First-principles data

## CaNbO4 (space group P-1)
DFT-r2SCAN results
average Ca vibrational frequency ω_av: 213 cm⁻¹
average Nb vibrational frequency ω_av: 264 cm⁻¹
average O vibrational frequency ω_av: 439 cm⁻¹

## wurtzite cobalt monoxide (space group P6_3mc, hexagonal)
r2SCAN+U results
average Co vibrational frequency ω_av: 200 cm⁻¹
average O vibrational frequency ω_av: 442 cm⁻¹

## Ni2ZrSb (space group P6_3/mmc, hexagonal)
DFT-r2SCAN results
ħΩ_p: 3.2 eV
root mean square electron velocity on the Fermi surface: 0.28 ×10⁶ m/s
ħω_ln: 15 meV
Allen–Dynes root-mean-square phonon frequency ω_2: 17 meV
λ⟨ω²⟩: 150 meV²
median phonon energy weighted by α²F(ω)/ω: 15 meV

## Ti2Fe3As2 (space group R3m, rhombohedral)
DFT-HSE06 results
high-frequency dielectric constant: 21.6
refr. index: 4.64
optical birefringence: 0.146
normal-incidence reflectivity from ε_∞: 0.417
electronic dipole polarizability: 18.7 Å³ per formula unit

## Ba4BiAsO (space group I4mm, tetragonal)
r2SCAN and r2SCAN+rVV10 results
high-frequency dielectric constant: 8.17
ε_0 − ε_∞: 17.7
refr. index: 2.86
optical birefringence: 0.082
normal-incidence reflectivity from ε_∞: 0.232
electronic dipole polarizability: 41.3 Å³ per formula unit

## W2SeS3 (space group Pm), electrons
HSE06 with spin–orbit coupling results
(PF/τ)_max (300 K, abs(S) ≥ 100 μV/K): 10 ×10¹⁰ W/(m K² s)

## InAlTeO6 (space group P-31c)
DFT-r2SCAN results
average In vibrational frequency ω_av: 163 cm⁻¹
average Al vibrational frequency ω_av: 427 cm⁻¹
average Te vibrational frequency ω_av: 269 cm⁻¹
average O vibrational frequency ω_av: 500 cm⁻¹

## rock-salt terbium phosphide, mobile holes (h⁺)
DFT-HSE06 results
thermopower S with 1e+18 carriers/cm³ at 900 K: -12 μV/K
thermopower S with 1e+19 carriers/cm³ at 900 K: -12 μV/K
thermopower S with 1e+20 carriers/cm³ at 900 K: -6 μV/K
thermopower S with 1e+21 carriers/cm³ at 900 K: 39 μV/K

## Au2InGaO6 (space group C2/c, monoclinic), 300 K
DFT-r2SCAN results
κ_ph: 3.8 W/m·K
isotopically pure lattice thermal conductivity: 3.8 W/m·K
lattice thermal conductivity at a grain size of 100 nm: 2.9 W/m·K
lattice contribution to the thermal diffusivity: 1.4 mm²/s
heat capacity at constant volume (C_v): 2.68 MJ/(m³ K)
heat-capacity-weighted mean anharmonic linewidth relative to frequency (%): 3.7

## Sr3ScP3 (space group Pnma, orthorhombic)
r2SCAN+rVV10 results
P rms displacement from equilibrium along a, ⟨u_a²⟩^(1/2), at 298 K: 0.100 angstrom
rms displacement of P along the b axis at 298 K: 0.092 angstrom
rms displacement of P along c at 298 K: 0.103 angstrom

## Ca4P2Te (space group I-42d, tetragonal), mobile holes (h⁺)
HSE06 with spin–orbit coupling results
thermopower S with 1e+18 carriers/cm³ at 300 K: 444 μV/K
thermopower S with 1e+19 carriers/cm³ at 300 K: 251 μV/K
thermopower S with 1e+20 carriers/cm³ at 300 K: 96 μV/K
thermopower S with 1e+21 carriers/cm³ at 300 K: 36 μV/K

## CsYSe4 (space group P4/nbm, tetragonal), 600 K
r2SCAN+rVV10 results
a-axis lattice thermal conductivity: 1.0 W/m·K
κ_L along b: 1.0 W/m·K
lattice thermal conductivity along [001]: 0.50 W/m·K